Simulation summary

Within r²SCAN+rVV10, KP2 (space group P21/m, #11) (spin-paired calculation) is found to have a cell volume per atom of 29.9 Å³ per atom.
MgAg2 (space group Cmcm, #63) was studied in r2SCAN, where its cell volume per atom equals 17.6 Å³ per atom.
Within r2SCAN, KBiTi2O6 (space group R3) is found to have a cell volume per atom of 12.4 Å³ per atom.
Pb2ScF7 (space group Immm) was studied in r2SCAN, where its cell volume per atom equals 13.5 Å³ per atom.